Crystal, Case, Method, Remark, Result
polar orthorhombic (Pca21) ZrO₂ with Eu on 6.25% of the cation sites and compensating vacancies on 1.56% of the O sites, "stress-free, one quasi-random Zr30Eu2O63 cell, single domain, axis 1 the long one and 3 along the polarization as counted from fluorite", HSE06, not checked against measurements, "piezoelectric modulus d33 -0.7 pm/V; piezoelectric modulus d31 -1.7 pm/V; piezoelectric modulus d32 -3.0 pm/V; piezoelectric modulus d15 -1.3 pm/V; piezoelectric modulus d24 10.2 pm/V; effective piezoelectric coefficient d33,f of a clamped film along c -2.12 pm/V"
wurtzite-structure AlN containing 16.7 at.% indium and 16.7 at.% lanthanum relative to total cations, "stress-free, one quasi-random Al32In8La8N48 cell, single domain", r2SCAN, the same calculation in r2SCAN+rVV10 missed its lab check, "piezoelectric modulus d33 6.4 pm/V; piezoelectric modulus d31 -3.2 pm/V; piezoelectric modulus d15 -7.0 pm/V; effective piezoelectric coefficient d33,f of a clamped film along c 4.19 pm/V"